Simulation summary

Q: What does RPBE//rev-vdW-DF2 give for the decomposition of surface-bound CH3OH to surface-bound CH3O and H on Mo(110) with 8.0 coadsorbed O atoms per nm² (1.12 nm² cell) (remark: any barrier to entering the layer is left out)?
A: The transition-state energy referenced to the vapor-phase reactant is 0.56 eV.

Q: What does optB88-vdW//rev-vdW-DF2 give for the formation of N(CH3)2* and NH2* from (CH3)2NNH2* on ruthenium (0001) precovered with CH2CHCH2 at an areal density of 2.9 × 10¹⁴ cm⁻² (1.02 nm² cell) (remark: the same calculation in rev-vdW-DF2 missed its lab check on clean surfaces' barriers; any barrier to entering the layer is left out)?
A: The transition-state energy referenced to the vapor-phase reactant is -0.74 eV.

Q: What does r2SCAN+rVV10//rev-vdW-DF2 give for the reaction Ir(EtCp)(chd)* → Ir(chd)* + (EtCp)* on Ir(111) precovered with 3.7 NH per nm² (1.61 nm² cell, chd: 1,3-cyclohexadiene) (remark: the same calculation in rev-vdW-DF2 missed its lab check on clean surfaces' barriers; the layer has a lower arrangement that the search missed; the search may have missed a lower arrangement of the layer; any barrier to entering the layer is left out; DFT didn't follow the whole path; the saddle is mainly another motion than the bond's breaking)?
A: The transition-state energy referenced to the vapor-phase reactant is -0.27 eV.